Calculations on MgLa2TlN (P4/mmm) with HISS yield a density of states within about 0.4 eV of the Fermi level of 0.212 states/eV per atom.